We ran r2SCAN on a neutral O monovacancy in monoclinic CuPdP2O7 (C2/c) (at (0.12, 0.16, 0.4), Wyckoff 8f, μ_O at the O-rich limit) and found that its E_form is 3.34 eV. When a neutral Zr vacancy in Zr5Sn4 (P63/mcm) (site 6g at 0.28 0 0.25, Zr-rich) is calculated with r2SCAN, the E_form is 2.41 eV. We ran r2SCAN on a neutral Ni vacancy in Ni3PdSi4 (P21/m) (site 2e at 0.51 0.25 0.9, Ni-rich) and found that its E_form is 1.86 eV. We ran r2SCAN on a neutral Cu monovacancy in cuprite (Cu2O) (Cu-rich) and found that its E_form is 0.53 eV. When a neutral Ag monovacancy in triclinic Ag2F5 (P-1) (2i site at (0.46, 0.78, 0.25), Ag-rich conditions) is calculated with r2SCAN, the E_form is 4.07 eV. When a neutral O monovacancy in monoclinic Sr2NiIrO6 (P2_1/c) (4e site (0.21, 0.0, 0.26), under O-rich conditions) is calculated with r2SCAN+U, the E_form is 3.36 eV. We ran r2SCAN on a neutral Cu monovacancy in monoclinic CaCuP2O7 (P2_1/c) (Cu-rich) and found that its E_form is 3.96 eV. We ran r2SCAN on a neutral O monovacancy in monoclinic Sr2InTaO6 (P2_1/c) (4e site (0.19, 0.02, 0.26), under O-rich conditions) and found that its E_form is 5.30 eV. When a neutral Ga monovacancy in tetragonal Zr2Ga (I4/mcm) (Ga-rich) is calculated with r2SCAN, the E_form is 2.68 eV. When a neutral Ta vacancy in TaNi2Te2 (Pnma) (Ta-rich) is calculated with r2SCAN+rVV10 (remark: ends as Ni on Ta's site beside a vacancy of Ni), the E_form is 3.26 eV. We ran r2SCAN on a neutral O monovacancy in delafossite AgRhO2 (O-rich) and found that its E_form is 2.75 eV. When a neutral Te vacancy in CuTe2 (Pa-3) (Te-rich) is calculated with r2SCAN, the E_form is 0.59 eV. When a neutral Au monovacancy in hexagonal CeAuSn (P6_3mc) (Au-rich) is calculated with r2SCAN, the E_form is 1.51 eV. We ran r2SCAN+rVV10 on a neutral Mg vacancy in MgZnSe2 (I-42d) (Mg-rich) and found that its E_form is 5.42 eV. We ran r2SCAN on a neutral O monovacancy in orthorhombic SnGe3O8 (Immm) (Wyckoff 8n, x = 0.27, y = 0.2, z = 0, oxygen-rich growth) and found that its E_form is 4.43 eV. We ran r2SCAN on a neutral O monovacancy in monoclinic Y5Ir2O12 (C2/m) (4i site at (0.0, 0, 0.32), O-rich conditions) and found that its E_form is 2.95 eV.